Simulation summary

Compound & Symmetry & Method & Remark & Result \\
\hline
hexagonal Ca₂Cu₂BiAs & P6̄m2, No. 187 & DFT-r2SCAN & without LO-TO splitting & ω_max(Γ) 224 cm^-1 \\
B2 CoSi & - & PBEsol+SOC & - & magnetic moment 0.26 μB/atom \\